crystal  symmetry  case  method  remark  result
amorphous InGaZnO4 of low density (5.53 g/cm³)  -  O atom (bonded to 2 In, 1 Ga and 1 Zn; to 3 In without the defect; 3.66 Å from the defect) at interstitial H (charge -1; as a hydroxyl; nearest metals Ga at 2.3 Å, Zn at 2.6 Å, In at 2.8 Å, In at 2.8 Å and Zn at 2.9 Å)  r²SCAN  such values missed their lab check; a learned potential made the glass; it may ionize in a larger cell; metals trap two of the electrons, and in HSE06 such forms are almost never as stable as charge +1; includes a lasting rearrangement of the glass; the sign means little, as η is near 1  quadrupole coupling C_Q of ¹⁷O 1.78 MHz; field-gradient asymmetry η 0.90
bare TiN(100)  -  (dimethylamino)trimethylsilane adsorbed, 1.16 nm² cell  r2SCAN+rVV10  -  change in the cell's dipole moment on adsorption (positive if its positive end points outward) 0.44 e Å; change in work function on adsorption -0.70 eV; zero-point correction to the adsorption energy 0.06 eV; harmonic entropy of adsorption (250 °C, 1 bar) -215 J/(mol K)
diamond cubic Si  Fd-3m  W on Si's site, net spin 2 μB at charge 0 and 1 μB at charge -1  DD-r2SCAN  such barriers missed their lab check, and real ones can be far lower  classical capture barrier from the configuration-coordinate curves (electron capture at charge 0) 0.00 eV; Marcus capture barrier (electron capture at charge 0) 0.00 eV
rearranged OH-bearing amorphous Al2O3 surface at an adsorbed HF coverage of 0.9 nm⁻²  -  1.11 nm^2 surface supercell  r2SCAN+rVV10  a rebuilt layer, which a real surface needn't reach; from a provisional projection; one patch of a glass that a learned potential made  mean ICOHP of the intact back bonds to Al before the modification (surface O bonded to 1 H of the added atoms) -4.74 eV; mean ICOHP of the intact back bonds to Al after the modification (surface O bonded to 1 H of the added atoms) -5.06 eV
cyclo-C(CH2CH3)CH2CH2CH2CH adsorbed on Ru(0001)  -  -  detailed balance with unit sticking on rev-vdW-DF2  this method missed its lab check on binding energies  log10 of the desorption rate constant in s⁻¹ (200 °C) 0.8; log10 of the desorption rate constant in s⁻¹ (300 °C) 3.8; log10 of the desorption rate constant in s⁻¹ (400 °C) 5.9
grain-boundary Si in fcc Al, S11 (113)[1-10] symmetric tilt boundary  -  0.93 nm² per solute atom  RPBE  the same calculation in r2SCAN missed its lab check  segregation energy from a substitutional site in bulk Al (negative if bound) (most stable site) -0.10 eV
amorphous Si3N4 with surface densities of 4.3 NH2 and 4.3 NH per nm²  -  reaction N-H* + SiPh(OMe)3 → N-SiPh(OMe)2* + MeOH (SiPh(OMe)3 = trimethoxy(phenyl)silane), lateral cell area 1.16 nm², under 10 Pa of gas  transition-state theory on r2SCAN+rVV10  this method missed its lab check on sticking probabilities; its edge-sharing tetrahedra may be unusually reactive; one patch of a glass that a learned potential made; the adsorbed and transition states count from slightly different forms of the surface; the slab has a lower form  Arrhenius activation energy of the reaction from the adsorbed state (250 °C) 1.19 eV; log10 of the prefactor of the reaction from the adsorbed state in s⁻¹ (250 °C) 10.9; log10 of the rate constant of the reaction from the adsorbed state in s⁻¹ (250 °C) -0.6
amorphous SiO2 film surface with an areal OH density of 4.1/nm²  -  reaction [C2H3O2]* + HfCp2Me2 → Me* + [C2H3O2]Hf(C5H5)2Me (HfCp2Me2 = bis(cyclopentadienyl)dimethylhafnium) at a full inhibitor layer of acetic acid (bound by AcOH + OH* → C2H3O2* + H2O; 3.4 per nm²), lateral cell area 1.45 nm², under 10 Pa of gas  transition-state theory on ωB97M-V//r2SCAN+rVV10  not checked against measurements; one patch of a glass that a learned potential made; the separated products may be too high; the slab has a lower form; with estimated vibrations  Arrhenius activation energy of desorption of the gaseous product (250 °C) 0.79 eV; log10 of the rate constant of desorption of the gaseous product in s⁻¹ (250 °C) 11.4
outward diffusion of O at the Al/Sc-terminated Al3Sc(111) surface  -  the most weakly bound atom of an adsorbed layer of 4.6 O atoms/nm² (4 per cell), with the others left on the surface, from its most stable site up to 2.15 Å deep to that on the surface  r2SCAN+rVV10 on rescaled rev-vdW-DF2 geometries  not checked against measurements  overall barrier (without zero-point energy) 0.13 eV
gaseous CrBr  -  name: chromium monobromide  ωB97X-D3(BJ)  -  zero-point energy 0.018 eV; harmonic wavenumber 296 cm-1
gaseous LaH3  -  name: lanthanum trihydride  ωB97M-V without VV10//ωB97X-D3(BJ)  -  dipole moment 4.43 D
fluorinated (-111) facet of m-HfO2 carrying 18.3 F per nm²  -  one impact of a neutral 25 eV Ar atom, incident along the normal, aimed at a point 0.1 Å from the middle of the widest gap between the top atoms, on a line that passes 1.73 Å from F 1.0 Å above the top and 1.85 Å from F 0.3 Å above the top, slab at 0 K  PBEsol molecular dynamics  not checked against measurements; one trajectory, not a mean  kinetic energy of the reflected Ar 8.14 eV; share of its energy that the reflected Ar keeps 32.6 %
amorphous In-Zn-O with In:Zn = 1:1  -  In atom (bonded to 6 O at 2.05 to 2.26 Å), non-defective cell, melt-quench realization 4  r2SCAN with semicore states  such values missed their lab check, which had only other elements; a learned potential made the glass  quadrupole coupling C_Q of ¹¹⁵In -202 MHz
SrTiO3 in its perovskite form  -  (110) epitaxial film at a biaxial misfit strain of -1%, C2/m phase  LDA  not checked against measurements  strain energy relative to the stress-free cell 10.9 meV per formula unit; mean in-plane stress (positive if tensile) -3.3 GPa
amorphous In-Zn-O with In:Zn = 1:3  -  O atom (bonded to 3 In and 1 Zn; 3.13 Å from the defect) at an O vacancy holding one H (charge +1; as H on metal; the missing O was bonded to 1 In and 3 Zn; nearest metals Zn at 2.0 Å, Zn at 2.0 Å, In at 2.4 Å, Zn at 2.4 Å and Zn at 3.2 Å)  LAK on r2SCAN geometries  such values missed their lab check; a learned potential made the glass  quadrupole coupling C_Q of ¹⁷O 2.86 MHz
trichromium silicide (Cr3Si)  Pm-3n, cubic  anti-site disordering, long-range order parameter S = 0.75, with 1 fully ordered and 0 fully disordered  LDA on PBEsol geometries  -  density of states at the Fermi level 0.80 states/(eV atom); energy above the perfect crystal 0.131 eV/atom